1. a-Ga-Zn-O (cation ratio Ga:Zn = 1:2), Zn atom (bonded to 5 O; 3.95 Å from the defect) at interstitial H (charge +1; as a hydroxyl; nearest metals Zn at 2.2 Å, Ga at 2.5 Å, Zn at 2.5 Å, Zn at 2.9 Å and Ga at 3.0 Å): r²SCAN (remark: not checked against measurements; a learned potential made the glass; without the cell's charged background, about 0.2 eV higher per unit of positive charge; with the core hole its sign may differ) initial-state Zn 1s core-level binding energy shift relative to the Zn average in the defect-free film -0.15 eV, Zn 1s BE shift (initial state only, same atom, defective minus pristine) 0.01 eV